Calculated properties

isotropic Eliashberg theory in r2SCAN predicts that CaN$_{3}$Ti$_{2}$ (space group Immm) has a superconducting T$_{c}$ within the isotropic approximation to Eliashberg theory of 0.4 K.

isotropic Eliashberg theory in r2SCAN gives N$_{3}$Y$_{4}$ (space group R$\bar{3}$m) a superconducting T$_{c}$ within the isotropic approximation to Eliashberg theory of 0.0 K.